## Ni4InSn6(001) surface (space group I-42m, no. 121), 14.1 Å slab
PET-OMat-S (machine-learned potential) results
surface formation energy: 0.5 J m⁻²

## BaMnFeP2(100) surface (space group I-4m2, no. 119), 7.6 Å slab
r2SCAN+rVV10 results
net magnetization: 0.9 Bohr magnetons per atom

## Co2AlSiGe2 (space group P-4m2, no. 115)
LDA results
average DOS within approximately ±0.4 eV of the Fermi level: 0.594 states/eV per atom

## CaPdGa11 (space group P-1), neutral Ga vacancy (7-fold site), 26-atom cell
r²SCAN results
average DOS within approximately ±0.4 eV of the Fermi level: 0.340 states/eV per atom